Computed values

Compound; Symmetry; System; Theory; Result; experiment
epsilon-InSe; P-6m2; neutral Se vacancy (site 1 of 2), 32-atom cell; PBE+D3(BJ); "mean outward shift of the defect site's first shell of neighbours -0.277 Å; largest shift of a host atom 0.280 Å"; -
Ga2PAs; Pmn2_1; (100) facet, 4.0 Å slab; revPBE+D3(BJ); electron affinity 3.64 eV; -
Ga4AsSb3; Cm; (010) facet, 4.3 Å slab; DFT-r2SCAN; calculated band gap 1.30 eV; bulk GaAs0.25Sb0.75 (alloy, F-43m): band gap = 0.68 eV (polycrystal, 300 K, optical)
VO2(R); -; (100) facet, 9.1 Å slab; DFT-PBEsol; "density of states within about 0.2 eV of the Fermi level 0.415 states/eV per atom; spin polarisation near the Fermi level 87.31 %; largest spin moment on one atom 1.338 μB"; -